DFT results

aminated monoclinic HfO2(001), with 3.8 bridging NH2 and 3.8 bridging OH per nm², MoO2Cl2 adsorbed on a full inhibitor layer of aniline (bound by aniline + NH2* → C6H6N* + NH3; 3.8 per nm²), less one molecule per cell,, 1.06 nm² cell / transition-state theory on optB88-vdW//r2SCAN+rVV10 (remark: not checked against measurements; the slab has a lower form; with estimated vibrations) / kB T² d ln k_des/dT for molecular desorption at 400 °C: 1.37 eV / log10 of the rate coefficient for molecular desorption in s⁻¹ at 250 °C: 5.4 / log10 of the rate coefficient for molecular desorption in s⁻¹ at 400 °C: 8.4 / log10 of the rate coefficient for molecular desorption in s⁻¹ at 550 °C: 10.2
dried a-SiO2 substrate with strained Si exposed at the surface and free OH at 1.4 groups/nm², bis(ethylcyclopentadienyl)ruthenium adsorbed on a full inhibitor layer of aniline (bound by aniline → C6H6N* + H*; 1.4 per nm²), less one molecule per cell,, in-plane cell area 1.45 nm² / transition-state theory on HSE06-D3(BJ)//r2SCAN+rVV10 (remark: not checked against measurements; crowded by its periodic images; one patch of a glass that a learned potential made; the slab has a lower form; with estimated vibrations) / kB T² d ln k_des/dT for molecular desorption at 250 °C: 1.12 eV / log10 of the rate coefficient for molecular desorption in s⁻¹ at 150 °C: 4.8 / log10 of the rate coefficient for molecular desorption in s⁻¹ at 250 °C: 7.4 / log10 of the rate coefficient for molecular desorption in s⁻¹ at 350 °C: 9.1